First-principles data

PBEsol run on polar Pca2₁ phase of HfO2 with 3.12 cat.% Ca and compensating vacancies on 1.56% of O sites, +2% biaxially strained (001) film, disorder represented by a single Hf31CaO63 SQS, concerted polarization flip via Pbcm as the oxygens pass between cations from one side of their plane to the other (remark: the same calculation in r2SCAN+rVV10 missed its lab check; real films switch at far lower fields) finished: Ec (intrinsic, max. path slope, forward) = 17.7 MV/cm, ideal coercive field from the steepest point of the switching energy profile, backward = 17.6 MV/cm